First-principles data

Formula & Case & Theory & V–N separation for the bond that undergoes scission in the reaction [Å] & MBO of the V–N bond that breaks in the reaction & Al–Cl separation for the bond that undergoes scission in the reaction [Å] & MBO of the Al–Cl bond that breaks in the reaction & V-Cl bond distance (bond that forms during the reaction) [Å] & Mayer bond order of the V–Cl bond formed in the reaction \\
\hline
reactant complex of the gas-phase ligand exchange V(N(CH3)2)4 + AlCl3 → V(N(CH3)2)3Cl + Al(N(CH3)2)Cl2 & 2S+1 = 2 & ωB97X-D3(BJ) & 2.06 & 0.55 & 2.14 & 1.03 & 3.43 & 0.12 \\